Calculated properties

According to PBEsol on HSE06 geometries, cobalt in an interstitial position complexed with carbon at a substitutional site in silicon-I (charge 0, spin 1/2, about C2v symmetry, nucleus: Si with 4 Si at 2.36 to 2.44 Å, 4.7 Å from the atom with the most spin, mean of 2 alike) (remark: the isotropic part lacks core polarization) has an isotropic ²⁹Si hyperfine coupling a of 4.66 MHz and an axial ²⁹Si hyperfine coupling b (A∥ = a + 2b) of -0.03 MHz.